Calculated properties

## ScAlN2 (110) [wurtzite (10-10)] with an Ac (110) overlayer
r2SCAN+rVV10 results
remark: this method failed a lab check: work of separation
work of separation W_sep: 1.54 J m-2

## PdCoO2 (0001) with a Bi4Se3 (0001) overlayer
r2SCAN+rVV10 results
work of separation W_sep: 2.45 J m-2
smallest cross-interface atomic separation: 2.39 Å
CPD: 0.54 eV

## HfC (100) with a PaN (100) overlayer
r2SCAN+rVV10 results
work of separation W_sep: 2.42 J m-2
smallest cross-interface atomic separation: 2.44 Å
CPD: -1.27 eV

## TaNi2 (001)/LaCuO2 (01-12)
r2SCAN+rVV10 with HSE06 band edges results
remark: this method failed a lab check: a barrier's change between two metals on one substrate
ΦBn: 1.87 eV
ΦBp: 1.95 eV

## Cd2SeTe (001) covered by Nb4N5
DFT-r2SCAN results
interfacial energy: 1.21 J m-2

## Sn (100) on a LaInO3 (100) substrate
r2SCAN+rVV10 with HSE06 band edges results
ΦBn: 1.35 eV

## F-43m GaAs(111)B on Fddd RuAl2(001)
r2SCAN+rVV10 with HSE06 band edges results
valence-band edge of GaAs above that of RuAl2: -0.75 eV
conduction-band edge of GaAs above that of RuAl2: -0.04 eV

## GaN/Ga0.5625Al0.4375N interface grown on GaN(10−10)
HSE06 + SOC results
remark: this method failed a lab check: barrier for holes
valence-band edge of GaN above that of Ga0.5625Al0.4375N: 0.264 eV

## ZnPdF6 (01-12) with a rhombohedral Al2O3 (01-12) overlayer
r2SCAN+rVV10 results
work of separation W_sep: 1.26 J m-2
smallest cross-interface atomic separation: 1.78 Å
interfacial dipole: -1.86 eV

## Ca(111) on Al-ended Ti3AlC2(0001) (312 MAX structure)
r2SCAN+rVV10 results
work of separation W_sep: 1.64 J m-2
Wad (capped at 2γ_metal): 1.12 J m-2
wetting angle: 0 °
interlayer distance at the interface: 2.50 Å

## Si (111) covered by TiSi, with segregated Ca
DFT-r2SCAN results
interfacial energy: 1.02 J m-2

## crystalline HfMoN2 on amorphous ZrO2 with 2 O/nm² between them
DFT-r2SCAN results
remark: a learned potential made the glass
Φm of the separated electrode: 5.095 eV
unrelaxed Wad: 4.242 J m-2